Simulation summary

[HSE] cubic titanium monosilicide [P213], fixed MnSi cell: DOS near EF (about ±0.2 eV) = 0.534 states/eV per atom
[LDA] orthorhombic FePdSrAs2 [F222], +1.6% strain applied along the [001] axis: DOS near EF (about ±0.4 eV) = 0.624 states/eV per atom, largest atomic spin magnetic moment = 2.075 Bohr magnetons